transition-state theory on HSE06-D3(BJ)//r2SCAN+rVV10 with a ωB97M-V cluster correction gives the etch step (*O)2SiF2 + Cl2(g) → (*O)SiClF2 + *OCl (Cl2 breaking the Si-O back bond; once the site has reacted with 1 HF) on α-cristobalite SiO2(101) with a surface F concentration of 4.9 × 10¹⁴ atoms/cm² (1.63 nm² supercell) (remark: r2SCAN+rVV10 missed its lab check on barriers; a higher saddle may lie on the way; a lower path may exist; this method's largest rise lies between other states) a log10 of the reaction rate per free site in s⁻¹ from the gas phase at 1 Torr and 25 °C of -50.4, a log10 of the reaction rate per free site in s⁻¹ from the gas phase at 1 Torr and 250 °C of -27.9, a log10 of the reaction rate per free site in s⁻¹ from the gas phase at 1 Torr and 600 °C of -15.8, a log10(k/s⁻¹) for barrier crossing from the adsorbed state at 25 °C of -44.9, a log10(k/s⁻¹) for barrier crossing from the adsorbed state at 250 °C of -20.8 and a log10(k/s⁻¹) for barrier crossing from the adsorbed state at 600 °C of -8.1.

transition-state theory on rev-vdW-DF2//r2SCAN+rVV10 gives the etch step (*Ge)2(*GeH)Ge(SH) + H2O(g) → (*Ge)(*GeH)Ge(OH)(SH) + *GeH (H2O breaking the Ge-Ge back bond) on (2×1)-reconstructed Ge(100) with SH/H-capped dimers (one of each per dimer), every SH on the same side of the row (site Ge starting with bonds to S at 2.26 Å and to Ge at 2.45, 2.46, 2.50 Å, 1.28 nm² cell) (remark: r2SCAN+rVV10 missed its lab check on barriers) a log10 of the reaction rate per free site (s⁻¹) from the gas at 1 Torr and 25 °C of -18.0, a log10 of the reaction rate per free site (s⁻¹) from the gas at 1 Torr and 250 °C of -9.5, a log10 of the reaction rate per free site (s⁻¹) from the gas at 1 Torr and 600 °C of -4.9, a log10(k/s⁻¹) from the adsorbed state at 25 °C of -13.5, a log10(k/s⁻¹) from the adsorbed state at 250 °C of -2.6 and a log10(k/s⁻¹) from the adsorbed state at 600 °C of 3.2.

transition-state theory on rev-vdW-DF2//r2SCAN+rVV10 gives the etch step (*N)2Si(OH)2 + HF(g) → (*N)SiF(OH)2 + *NH (HF breaking the Si-N back bond; once the site has reacted with 1 H2O; the site also has a dative bond to *NH2) on β-Si3N4(0001) surface with 6.0 NH2 groups and 6.0 NH groups per nm² (1.50 nm² supercell) (remark: r2SCAN+rVV10 missed its lab check on barriers; a higher saddle may lie on the way; a lower path may exist; includes the relief of any strain from the step before) a log10 of the reaction rate per free site in s⁻¹ from the gas phase at 1 Torr and 250 °C of -1.8, a log10 of the reaction rate per free site in s⁻¹ from the gas phase at 1 Torr and 600 °C of 0.0, a log10(k/s⁻¹) for barrier crossing from the adsorbed state at 25 °C of -8.0, a log10(k/s⁻¹) for barrier crossing from the adsorbed state at 250 °C of 0.8 and a log10(k/s⁻¹) for barrier crossing from the adsorbed state at 600 °C of 5.6.

transition-state theory on rev-vdW-DF2//r2SCAN+rVV10 predicts that the etch step Cl2(g) → Cl (on the site's neighbour Si and the site's own Sn) + Cl (on the site's own Sn), with the surface's Si-Sn (the named bond) parted (the first reaction of Cl2 near the Sn-Si back bond of (*Si)2SnCl2; once the site has reacted with 1 Cl2; Sn in place of the reacting Si atom) on Si(100)-(2×1), with one Cl on each dimer atom (1.18 nm² cell) (remark: r2SCAN+rVV10 missed its lab check on barriers; a higher saddle may lie on the way; another bond may react more easily; includes the strain of a crowded layer) has a log10 of the reaction rate per free site in s⁻¹ from the gas phase at 1 Torr and 25 °C of -8.2, a log10 of the reaction rate per free site in s⁻¹ from the gas phase at 1 Torr and 250 °C of -3.7, a log10 of the reaction rate per free site in s⁻¹ from the gas phase at 1 Torr and 600 °C of -1.1, a log10(k/s⁻¹) for barrier crossing from the adsorbed state at 25 °C of -2.2, a log10(k/s⁻¹) for barrier crossing from the adsorbed state at 250 °C of 3.8 and a log10(k/s⁻¹) for barrier crossing from the adsorbed state at 600 °C of 7.0.